Computed values

[r2SCAN+rVV10] amorphous Si3N4 with 4.3 NH2 and 4.3 NH per nm², reaction Mo(CO)6 → Mo(CO)5* + CO at a full inhibitor layer of CF3COOH (bound by CF3COOH + NH2* → C2O2F3* + NH3; 3.4 per nm²), less one molecule per cell,, 1.16 nm² cell (remark: one patch of a glass that a learned potential made; the slab has a lower form): Bader charge of the reacting N atom at the transition state = -1.60 e, Bader charge of the reacting Mo atom at the transition state = 1.42 e, Bader charge of the reacting C atom at the transition state = 1.15 e